- ScTa4Mn5 [P4/mmm]: r²SCAN Sc-site Vzz -1.55 ×10²¹ V/m², quadrupole asymmetry parameter for scandium 0.00, Sc quadrupolar coupling constant CQ (absolute value) 8.27 MHz, max. NQR freq. (Sc) 1.77 MHz
- Ac₂AlN₃ [#64]: r²SCAN Al-site Vzz 0.43 ×10²¹ V/m², quadrupole asymmetry parameter for aluminum 0.08, Al quadrupolar coupling constant CQ (absolute value) 1.53 MHz, max. NQR freq. (Al) 0.458 MHz
- Ba₂MgAg₃Sb₄ [#115]: r²SCAN+rVV10 Ba-site Vzz 2.99 ×10²¹ V/m², quadrupole asymmetry parameter for barium 0.20, Ba quadrupolar coupling constant CQ (absolute value) 17.1 MHz, max. NQR freq. (Ba) 8.60 MHz, Mg-site Vzz -0.23 ×10²¹ V/m², quadrupole asymmetry parameter for magnesium 0.00
- BaCaCuGa [#160]: r²SCAN+rVV10 Ba-site Vzz -5.41 ×10²¹ V/m², quadrupole asymmetry parameter for barium 0.00, Ba quadrupolar coupling constant CQ (absolute value) 30.9 MHz, max. NQR freq. (Ba) 15.4 MHz, Ca-site Vzz 1.52 ×10²¹ V/m², quadrupole asymmetry parameter for calcium 0.00
- Sr₂Au₈Bi [#12]: r²SCAN Sr-site Vzz 3.58 ×10²¹ V/m², quadrupole asymmetry parameter for strontium 0.78, Sr quadrupolar coupling constant CQ (absolute value) 26.4 MHz, max. NQR freq. (Sr) 4.17 MHz, Bi-site Vzz -45.0 ×10²¹ V/m², quadrupole asymmetry parameter for bismuth 0.19
- Rb₂BaNp₂S₇ [#139]: r²SCAN+rVV10 Rb-site Vzz -0.55 ×10²¹ V/m², quadrupole asymmetry parameter for rubidium 0.21, Rb quadrupolar coupling constant CQ (absolute value) 1.78 MHz, max. NQR freq. (Rb) 0.894 MHz, Ba-site Vzz -1.49 ×10²¹ V/m², quadrupole asymmetry parameter for barium 0.29
- CaCuZnSn₂ [#119]: r²SCAN Sn-site Vzz 8.18 ×10²¹ V/m², quadrupole asymmetry parameter for tin 0.23
- RbGaAl₂Cl₈ [#148]: r²SCAN+rVV10 Rb-site Vzz -1.95 ×10²¹ V/m², quadrupole asymmetry parameter for rubidium 0.00, Rb quadrupolar coupling constant CQ (absolute value) 6.30 MHz, max. NQR freq. (Rb) 3.15 MHz, Ga-site Vzz -0.034 ×10²¹ V/m², quadrupole asymmetry parameter for gallium 0.00
- K3Bi(PO4)2 [P21/m]: r²SCAN Bi-site Vzz 7.93 ×10²¹ V/m², quadrupole asymmetry parameter for bismuth 0.90, Bi quadrupolar coupling constant CQ (absolute value) 80.9 MHz, max. NQR freq. (Bi) 12.6 MHz
- NaCuPO₄ [#14]: r²SCAN+U Na-site Vzz 0.96 ×10²¹ V/m², quadrupole asymmetry parameter for sodium 0.22, Na quadrupolar coupling constant CQ (absolute value) 2.42 MHz, max. NQR freq. (Na) 1.22 MHz, P-site Vzz -1.19 ×10²¹ V/m², quadrupole asymmetry parameter for phosphorus 0.47
- BaTa₂As₂ [#139]: r²SCAN Ba-site Vzz -9.81 ×10²¹ V/m², quadrupole asymmetry parameter for barium 0.00, Ba quadrupolar coupling constant CQ (absolute value) 56.0 MHz, max. NQR freq. (Ba) 28.0 MHz, Ta-site Vzz 20.0 ×10²¹ V/m², quadrupole asymmetry parameter for tantalum 0.00
- TiPd₁₄Ag [#123]: r²SCAN Ti-site Vzz -1.22 ×10²¹ V/m², quadrupole asymmetry parameter for titanium 0.00, Ti quadrupolar coupling constant CQ (absolute value) 7.26 MHz, max. NQR freq. (Ti) 1.56 MHz, Ag-site Vzz 1.47 ×10²¹ V/m², quadrupole asymmetry parameter for silver 0.00